Computed values

compound & theory & remark & result \\
\hline
P-6m2 WC(10-10) on Fm-3m MgS(100) & r2SCAN+rVV10 & this method failed a lab check: work of separation & work of separation 0.799 J m-2 \\
antifluorite Li$_{2}$O(111) on a trigonal Ge$_{2}$Sb$_{2}$Te$_{5}$(0001) substrate & r2SCAN+rVV10 & - & work of separation 0.296 J m-2; shortest nearest-neighbor distance across the interface 2.87 Å; interface dipole potential -0.534 eV \\
Pm-3m YPd3(100) on I4/mcm TiSb2(110) & r2SCAN+rVV10 & - & work of separation 2.87 J m-2; shortest nearest-neighbor distance across the interface 2.48 Å; work function difference (YPd$_{3}$ minus TiSb$_{2}$) 0.0735 eV \\
trigonal SiTe$_{2}$(0001) on a cubic TaC(100) substrate & r2SCAN+rVV10 & - & work of separation 1.00 J m-2; shortest nearest-neighbor distance across the interface 2.96 Å; work function difference (SiTe$_{2}$ minus TaC) 1.13 eV \\
fcc Pt(111) on a hexagonal Be(10$\bar{1}$0) substrate, lattice match 4 & r2SCAN+rVV10 & - & work of separation 4.79 J m-2; shortest nearest-neighbor distance across the interface 2.13 Å; work function difference (Pt minus Be) 1.31 eV \\
hexagonal Na$_{3}$Sb(0001) on a hexagonal MoS$_{2}$(0001) substrate & r2SCAN+rVV10 & - & work of separation 0.405 J m-2; shortest nearest-neighbor distance across the interface 2.97 Å; interface dipole potential -1.44 eV \\
cubic CaS(100) on a tetragonal PbTiO$_{3}$(100) substrate & r2SCAN+rVV10 & - & work of separation 1.74 J m-2; shortest nearest-neighbor distance across the interface 2.43 Å; interface dipole potential 0.323 eV \\
Fm-3m NaF(100) on Pnnm RuSb2(101) & r2SCAN+rVV10 & - & work of separation 0.269 J m-2; shortest nearest-neighbor distance across the interface 2.55 Å; interface dipole potential -0.962 eV \\